Calculations on the point defect Al_Ge (next to 2 S and 1 Se) in a sheet of Ge₂SSe (25% Al) with LAK (remark: doubtful) yield an electron affinity of 3.21 eV.
With DFT (LDA), we obtain for Al₂GaP₃(100) (space group I-4m2, tetragonal) (7.7 Å film) an electron affinity of 4.45 eV.
With DFT-PBE, we obtain for the (001) surface of ZrGeO4 (space group I41/a) (7.9 Å film) an electron affinity of 3.54 eV.
Calculations on the (001) surface of AlN (space group Fm-3m) (6.1 Å film) with DFT-PBE yield an electron affinity of 1.75 eV. In experiments on AlN (wurtzite, P63mc), the electron affinity is 1.9 eV (298 K).
Calculations on a sheet of BiSbSe3 (space group R3m) (3 layers) with DFT (LDA) (remark: doubtful) yield an electron affinity of 5.34 eV.
With PBE+D3(BJ), we obtain for a nanosheet of TiHf₂S₆ (space group C2/m, monoclinic) (1 layer) an electron affinity of 5.56 eV.
Calculations on a nanosheet of stannous oxide with DFT (r2SCAN) yield an electron affinity of 2.36 eV.
With DFT-PBEsol, we obtain for GeSi₇(010) (space group Cmm2, orthorhombic) (14.2 Å film, hydrogen-capped) an electron affinity of 4.03 eV.
With WC, we obtain for zinc-blende carborundum(110) (9.2 Å film, hydrogen-capped) an electron affinity of 3.13 eV.
Calculations on the (10-11) surface of KSbO3 (space group R-3) (9.1 Å film) with DFT-PBEsol yield an electron affinity of 2.22 eV.
With DFT-PBE, we obtain for magnesium silicon arsenide(010) (space group Pna2₁, orthorhombic) (8.4 Å film) an electron affinity of 4.02 eV.
With HSEsol, we obtain for a nanosheet of Sb₃GaSe₄Te₂ (remark: doubtful) an electron affinity of 4.71 eV.
Calculations on a nanosheet of 4H-tin(IV) sulfide (4 layers) with SCAN yield an electron affinity of 5.39 eV. Experiment gives SnS2 (P-3m1) an electron affinity of 4.16 eV (single crystal, 300 K, slight surface contamination, possible band bending, XPS and IPES).
With DFT-PBE, we obtain for the (11-20) surface of ScAlO3 (space group R3c) (5.1 Å film) an electron affinity of 2.60 eV.
Calculations on ferroelectric orthorhombic zirconium oxide(100) (10.6 Å film) with DFT (r2SCAN) (remark: doubtful: the cells may differ in a second way, such as a distortion that only some of them made, so their differences needn't come from the stated change) yield an electron affinity of 3.22 eV. In experiments on ZrO2 (phase not stated), the electron affinity is 2.07 eV.
Calculations on a nanosheet of Sn₂ZrS₆ (space group C2/m, monoclinic) (2 layers) with PBE+D3(BJ) yield an electron affinity of 5.67 eV.
With DFT-PBEsol, we obtain for thallium lead triiodide(110) (space group Cmcm, orthorhombic) (13.1 Å film) an electron affinity of 3.66 eV.
With PBEsol+D3(BJ), we obtain for the (110) surface of vacancy-ordered double perovskite Cs2SnCl6 (space group Fm-3m) (14.6 Å film) an electron affinity of 4.30 eV.
With DFT-PBEsol, we obtain for SnSiO₄(010) (space group Cmmm, orthorhombic) (6.4 Å film) an electron affinity of 5.93 eV.
Calculations on a nanosheet of platinum(IV) sulfide (space group P-3m1, trigonal) (1 layer) with rev-vdW-DF2 yield an electron affinity of 4.62 eV.
Calculations on a nanosheet of GeSb₂Se₄ with DFT (LDA) (remark: doubtful) yield an electron affinity of 4.92 eV.
Calculations on a nanosheet of tungsten sulfide selenide (space group P-3m1, trigonal) (2 layers) with optB88-vdW yield an electron affinity of 4.35 eV.
Calculations on a (11-20) thin film of SnMgAs₂ (about 9 Å thick (on the ordered crystal's own axes)) with PBE+D3(BJ) yield an electron affinity of 4.52 eV.
Calculations on a (110) film of AlAs (about 10 Å thick) with AM05 yield an electron affinity of 4.52 eV.
Calculations on a nanosheet of Bi₆Se₂STe₆ with revPBE+D3(BJ) yield an electron affinity of 4.33 eV.
With hybrid DFT (HSE06), we obtain for a nanosheet of Mo₄SeS₃Te₄ (remark: doubtful) an electron affinity of 4.44 eV.
Calculations on SnGe₂(11-20) (space group P-3m1, trigonal) (4.3 Å film, hydrogen-capped) with DFT-PBE yield an electron affinity of 3.45 eV.
Calculations on the (11-20) surface of hexagonal diamond Si (space group P63/mmc) (5.7 Å film, hydrogen-capped) with PW91 yield an electron affinity of 3.05 eV.
With SCAN, we obtain for the (001) surface of rock-salt PbSe (space group Fm-3m) (9.3 Å film) an electron affinity of 3.68 eV. As measured, PbSe (Fm-3m) has an electron affinity of 4.2 eV.
Calculations on tantalum(V) oxide(110) (space group Cmmm, orthorhombic) (7.3 Å film) with RPBE yield an electron affinity of 3.86 eV. In experiments on Ta2O5 (phase not stated), the electron affinity is 3.3 eV.
With PBE+rVV10L, we obtain for a sheet of rhombohedral Bi2Se3 (space group R-3m) (3 layers) an electron affinity of 5.16 eV.
Calculations on a sheet of GeSb2SeTe3 with DFT-PBEsol (remark: doubtful) yield an electron affinity of 4.15 eV.